DFT results

HISS gives the (10-10) surface of Rh2Al3 in P-3m1 (10.8 Å thick) (remark: doubtful) a near-Fermi-level density of states (DOS, window half-width ≈ 0.2 eV) of 0.345 states/eV per atom.